Simulation summary

transition-state theory on optB88-vdW//r2SCAN+rVV10 run on methylated amorphous SiO2 as a model for SiOCH, with 2.8 Si–CH3 nm⁻² and 1.4 OH nm⁻², reaction Ru(tmm)(CO)3 → Ru(tmm)(CO)2* + CO (Ru(tmm)(CO)3 = tricarbonyl(trimethylenemethane)ruthenium) at a full inhibitor layer of acetic acid (bound by AcOH + OH* → C2H3O2* + H2O; 0.7 per nm²), 1.45 nm² slab cell, gas phase at 10 Pa (remark: not checked against measurements; one patch of a glass that a learned potential made; the slab may have a lower form; with estimated vibrations) finished: Arrhenius activation energy for product desorption into the gas phase at 250 °C = 0.16 eV, log10[k_des(product) (s⁻¹)] at 250 °C = 12.4
PBEsol run on hydroxylated m-HfO2(-111) surface (OH coverage: 2.3 nm⁻² terminal, 2.3 nm⁻² bridging), band of the C-C stretch of CH bonded to two C (mixed with the bend of CH bonded to two C; skeletal bend at CH bonded to two C; the 3rd highest in wavenumber of 3 such; one mode per cell) at the reacting site after the step OH* + aniline → NHPh* + H2O, cell covering 1.3 square nanometres (remark: such values missed their lab check in r2SCAN+rVV10; the product may have lower forms) finished: harmonic frequency ω = 1024 1/cm
r2SCAN run on interstitial H in non-crystalline In2O3, 180-atom supercell, sample 7, E_F at the CBM, referenced to ½H2 (remark: a learned potential made the glass; not checked against measurements) finished: E_form at the most stable site (q = -1, hydride only for q = -1) = 1.37 eV
LAK ΔSCF on r2SCAN geometries run on low-density amorphous structure of InGaZnO4 at 4.75 grams per cubic centimetre, Zn atom (neighbours O at 1.85 and 1.96 Å; H at 1.55 Å; nearest metal In at 3.24 Å; 1.55 Å from the defect) at interstitial H (charge -1; as H on metal; nearest metals Zn at 1.6 Å, In at 2.5 Å, Zn at 2.7 Å, Zn at 3.0 Å and In at 3.1 Å) (remark: not checked against measurements; a learned potential made the glass; usually not the lowest form at this charge; includes a lasting rearrangement of the glass; without the cell's charged background, about 0.2 eV higher per unit of positive charge) finished: ΔBE(Zn 2p) relative to the Zn mean in the defect-free film = 0.70 eV
HSE06-D3(BJ)//r2SCAN+rVV10 run on amorphous Al2O3 with 7.2 OH per nm², reaction Mo(CO)6 → Mo(CO)5* + CO at a full inhibitor layer of isopropanol (bound by iPrOH + OH* → C3H7O* + H2O; 3.6 per nm²), 1.11 nm² cell (remark: not checked against measurements; a surface atom is drawn up, over an unknown barrier; from a constrained structure, not a true saddle; one patch of a glass that a learned potential made; the slab has a lower form) finished: apparent barrier (transition state vs. separated reactants) = 4.20 eV, activation barrier from the adsorbed state = 4.68 eV
transition-state theory on optB88-vdW//r2SCAN+rVV10 run on NH2/NH-terminated amorphous Si3N4 (4.3 NH2/nm², 4.3 NH/nm²), dicarbonyl(cyclopentadienyl)(ethyl)ruthenium adsorbed on a full inhibitor layer of acetylacetone (enol) (bound by Hacac + NH2* → C5H7O2* + NH3; 3.4 per nm²), 1.16 nm² slab cell, gas phase at 10 Pa (remark: not checked against measurements; one patch of a glass that a learned potential made; the slab has a lower form; with estimated vibrations) finished: common logarithm of the fraction of sites occupied by the intact molecule at equilibrium at 250 °C, disregarding reactions = -6.9
r2SCAN+rVV10//rev-vdW-DF2 run on the reaction W((CH3)3CN)2* → W((CH3)3CN)* + (CH3)3CN* on W(110) (remark: this method puts whole depositions too far uphill; a bond is so stretched that an adsorbate may be little more than its pieces; a ligand is bound by another atom than usual) finished: reaction energy for separately adsorbed reactants and products = -0.83 eV
a collision-limit estimate on ωB97M(2)//PBE0-D3(BJ) run on gas-phase reaction SbMe2(NiPr2) → SbMe2 + NiPr2 (remark: not checked against measurements) finished: log10 of an upper bound on the high-pressure rate constant in s⁻¹ at 200 °C = -4.8, log10 of an upper bound on the high-pressure rate constant in s⁻¹ at 300 °C = -0.5, log10 of an upper bound on the high-pressure rate constant in s⁻¹ at 400 °C = 2.5
RPBE//r2SCAN+rVV10 run on Ir(111) clean surface, reaction MoO2Cl* → MoO2* + Cl* (further dissociation; following MoO2Cl2 → MoO2Cl* + Cl*; the grafted Mo is bonded to three Ir of the surface), cell cross-section 1.02 nm² parallel to the surface (remark: not checked against measurements) finished: reaction energy = 0.57 eV, ΔE_r to the product at the lowest-energy site found = 0.53 eV
binary-encounter-Bethe (BEB) theory on Hartree-Fock orbitals with an ωB97M-V threshold run on gaseous BMe2(NMe2), name: (dimethylamino)dimethylborane (remark: not checked against measurements) finished: Maxwellian electron-impact ionization rate coefficient at T_e = 2 eV = 3.1e-16 m³/s, Maxwellian electron-impact ionization rate coefficient at T_e = 3 eV = 2.5e-15 m³/s, Maxwellian electron-impact ionization rate coefficient at T_e = 5 eV = 1.8e-14 m³/s, Maxwellian electron-impact ionization rate coefficient at T_e = 10 eV = 9.9e-14 m³/s
PBE0-D3(BJ)/SMD//B3LYP-D4 run on aqueous cleavage of the Sn-O bond of Sn(OH)3-OIn(OH)2(H2O) (a cluster model of an oxide of In, Ga, Zn or Sn, such as IGZO or ITO) by H3PO4, explicit solvation by 3 further H2O, 1 mol dm⁻³ etchant, mechanism in which the metal first coordinates the new ligand (remark: this method missed its lab check; the change with temperature is unreliable; the metal has fewer neighbors than in many solids, so may react far more easily than its film; the metal may hold too few waters; ωB97M-V's barriers on metals are below measured ones; forms with a further bridge, which can be much lower, were left out) finished: per-bond log10 TST rate (rate in s⁻¹) for 1 M etchant at T = 80 °C = 3.3, per-bond log10 TST rate (rate in s⁻¹) for 1 M etchant at T = 160 °C = 5.1
RPBE//rev-vdW-DF2 run on COOH adsorbed on a (0001) ruthenium surface already carrying 1.9 ethylcyclopentadienyl ligands per square nanometer, 1.59 nm² of surface per periodic cell (remark: the same calculation in rev-vdW-DF2 missed its lab check on clean surfaces) finished: E_form (ref. H2O(g), CH4(g), H2(g)) = 2.17 eV
r2SCAN-D4//ωB97X-D3(BJ) run on the gas-phase dissociative ionization e⁻ + AsH2Et → AsH2⁺ + C2H5 + 2 e⁻ (remark: not checked against measurements) finished: thermodynamic energy threshold E_thr at 0 K = 12.00 eV
r2SCAN+rVV10//rev-vdW-DF2 run on Cp adlayer on Si-terminated CoSi2(111), 1.49 nm² of surface per periodic cell (remark: not checked against measurements; the thin slab's top layer has slid) finished: mean reaction energy per adsorbate for forming the adlayer from CH4(g) and H2(g), at 3.4 nm⁻² = 6.17 eV
PBE0-D3(BJ)//ωB97X-D3(BJ) run on gas-phase dissociative electron attachment e⁻ + SiCl2(NHtBu) → SiCl(NHtBu)⁻ + Cl (remark: not checked against measurements) finished: thermodynamic energy threshold E_thr at 0 K = 2.56 eV
r2SCAN run on antipolar Pbca phase of Hf0.5Zr0.5O2 with 3.12% of anion sites occupied by N and 1.56% of O sites left vacant for charge compensation, 0 GPa, Hf16Zr16O61N2 quasirandom supercell, single configuration (remark: not checked against measurements) finished: E − E_Pca2_1 = -9.9 meV per formula unit
HSE06 (partly with r2SCAN force constants) + T-matrix and Boltzmann transport run on Si, substitutional lithium dopant, q = -1, 2 unpaired spins, without phonon-carrier scattering (remark: the same calculation in r2SCAN missed its lab check on dopants that give free carriers; leaves out scattering by the defect's spin or reorientation; rough, as its electronic state depends on the k-points; rough, as an atom is too loosely held to be harmonic) finished: concentration of defects at which the phonon thermal conductivity at 300 K falls by 10% = 9.7e+17 per cm³, concentration of defects at which the phonon thermal conductivity at 300 K falls by 50% = 2e+19 per cm³
HSE06 run on HfSiO4 (space group I41/amd), vacancy on the oxygen sublattice, charge -3, spin 1/2, about Cs symmetry, nucleus: Hf with 8 O at 2.09 to 2.38 Å, 5.79 Å from the atom with the most spin (remark: hardly checked against measurements for such a metal; the state is in doubt; the orbital term is left out, and may be large; the isotropic part lacks core polarization) finished: smallest-magnitude principal value of the ¹⁷⁷Hf hyperfine tensor = -4.98 MHz, hafnium-177 hyperfine interaction tensor eigenvalue with the middle absolute value = -5.34 MHz, largest-magnitude principal value of the ¹⁷⁷Hf hyperfine tensor = -6.15 MHz
HSE06 run on Ti_Ga near the a-Al2O3/a-InGaZnO4 interface, within non-crystalline InGaZnO4, 2.2 Å from interface no. 1 (remark: one site in one model; shallow levels aren't counted) finished: lowest-formation-energy charge state across the whole amorphous InGaZnO4 band gap = 1 e